Fe5Co2Rh (I4/mmm); HSE06 (remark: doubtful: it includes the strain energy of another functional's geometry); ΔH_mix relative to Fe5Rh3 (Im-3m) and Fe5Co3 (Im-3m): 8.480 meV/atom